formula  case  theory  remark  result
Al adlayer on the Ru(0001) surface  1.02 nm² cell  optB88-vdW//rev-vdW-DF2  not checked against measurements; lies above a mixture of thinner and denser layers in rev-vdW-DF2  ΔEf per adsorbate at 3.9 nm^-2 vs. Al(s), mean -0.97 eV; ΔEf per adsorbate at 5.9 nm^-2 vs. Al(s), mean -1.12 eV; ΔEf per adsorbate at 7.9 nm^-2 vs. Al(s), mean -1.11 eV
an adlayer of atomic C on Ni(111)  0.85 nm² cell  r²SCAN+rVV10//rev-vdW-DF2  not checked against measurements; the surface itself rearranges; at best metastable in rev-vdW-DF2; its magnetic state may differ from rev-vdW-DF2's; may be far too high, as forms that rebuild the surface were set aside  E_f per adsorbate at 11.8 nm⁻² (average, referenced to CH4(g) and H2(g)) 1.95 eV
an adlayer of OH on Si-terminated TiSi(210) (axes b < c < a)  0.97 nm² cell  rev-vdW-DF2  not checked against measurements; the surface itself rearranges  E_f per adsorbate at 16.4 nm⁻² (average, referenced to H2O(g) and H2(g)) -0.88 eV
SiCl/PtSi(011), Si-terminated (axes b < a < c)  1.58 nm² cell  rev-vdW-DF2  not checked against measurements; the surface itself rearranges; at best metastable in rev-vdW-DF2  mean formation energy per adsorbate at 10.1 per nm², referenced to SiH4(g), HCl(g) and H2(g) -1.03 eV
Al-terminated γ-TiAl(110) bearing an OH adlayer  1.37 nm² cell  RPBE//rev-vdW-DF2  not checked against measurements  E_f per adsorbate at 0.7 nm⁻² (average, referenced to H2O(g) and H2(g)) -0.87 eV; E_f per adsorbate at 2.2 nm⁻² (average, referenced to H2O(g) and H2(g)) -0.98 eV; E_f per adsorbate at 8.8 nm⁻² (average, referenced to H2O(g) and H2(g)) -1.02 eV; E_f per adsorbate at 11.0 nm⁻² (average, referenced to H2O(g) and H2(g)) -1.02 eV; E_f per adsorbate at 13.1 nm⁻² (average, referenced to H2O(g) and H2(g)) -0.98 eV
an adlayer of atomic C on Si-terminated C54-TiSi2(111)  1.36 nm² cell  RPBE//rev-vdW-DF2  not checked against measurements  E_f per adsorbate at 0.7 nm⁻² (average, referenced to CH4(g) and H2(g)) 2.05 eV; E_f per adsorbate at 4.4 nm⁻² (average, referenced to CH4(g) and H2(g)) 1.94 eV
H adlayer on the Ir(111) surface  1.03 nm² cell  RPBE//rev-vdW-DF2  -  mean energy of formation per adsorbate from H2(g) at 1.0 per nm² -0.37 eV; mean energy of formation per adsorbate from H2(g) at 3.9 per nm² -0.37 eV; mean energy of formation per adsorbate from H2(g) at 5.8 per nm² -0.35 eV; mean energy of formation per adsorbate from H2(g) at 7.8 per nm² -0.33 eV; mean energy of formation per adsorbate from H2(g) at 9.7 per nm² -0.32 eV; mean energy of formation per adsorbate from H2(g) at 11.6 per nm² -0.31 eV
adsorbed SiCl on the (110) surface of tungsten  1.14 nm² cell  rev-vdW-DF2  at best metastable in rev-vdW-DF2; a forced packing, past saturation; lies above a mixture of thinner and denser layers in rev-vdW-DF2  mean formation energy per adsorbate at 11.4 per nm², referenced to SiH4(g), HCl(g) and H2(g) -1.80 eV; mean formation energy per adsorbate at 13.2 per nm², referenced to SiH4(g), HCl(g) and H2(g) -1.11 eV
NH2* adlayer on Ni–Si-terminated NiSi(010) (cell axes b < a < c)  1.16 nm² cell  rev-vdW-DF2  not checked against measurements; the surface itself rearranges  E_f per adsorbate at 12.1 nm⁻² (average, referenced to NH3(g) and H2(g)) -0.40 eV
adsorbed CN on the (111) surface of rhodium  1.01 nm² cell  rev-vdW-DF2  -  mean formation energy per adsorbate at 1.0 per nm², referenced to CH4(g), NH3(g) and H2(g) 2.22 eV; mean formation energy per adsorbate at 2.0 per nm², referenced to CH4(g), NH3(g) and H2(g) 2.24 eV; mean formation energy per adsorbate at 4.0 per nm², referenced to CH4(g), NH3(g) and H2(g) 2.28 eV; mean formation energy per adsorbate at 6.0 per nm², referenced to CH4(g), NH3(g) and H2(g) 2.41 eV; mean formation energy per adsorbate at 7.0 per nm², referenced to CH4(g), NH3(g) and H2(g) 2.49 eV; mean formation energy per adsorbate at 7.9 per nm², referenced to CH4(g), NH3(g) and H2(g) 2.57 eV
an adlayer of CH3C on Si-terminated TaSi2(10-12)  1.53 nm² cell  rev-vdW-DF2  not checked against measurements; the surface itself rearranges  E_f per adsorbate at 7.9 nm⁻² (average, referenced to CH4(g) and H2(g)) 1.93 eV; E_f per adsorbate at 8.5 nm⁻² (average, referenced to CH4(g) and H2(g)) 2.03 eV; E_f per adsorbate at 9.8 nm⁻² (average, referenced to CH4(g) and H2(g)) 2.24 eV; E_f per adsorbate at 10.5 nm⁻² (average, referenced to CH4(g) and H2(g)) 2.35 eV
adsorbed HCOO on the (111) surface of platinum  1.29 nm² cell  optB88-vdW//rev-vdW-DF2  -  mean formation energy per adsorbate at 0.8 per nm², referenced to H2O(g), CH4(g) and H2(g) 1.59 eV; mean formation energy per adsorbate at 2.3 per nm², referenced to H2O(g), CH4(g) and H2(g) 1.54 eV; mean formation energy per adsorbate at 3.9 per nm², referenced to H2O(g), CH4(g) and H2(g) 1.54 eV; mean formation energy per adsorbate at 4.7 per nm², referenced to H2O(g), CH4(g) and H2(g) 1.54 eV; mean formation energy per adsorbate at 6.2 per nm², referenced to H2O(g), CH4(g) and H2(g) 1.54 eV; mean formation energy per adsorbate at 7.0 per nm², referenced to H2O(g), CH4(g) and H2(g) 1.54 eV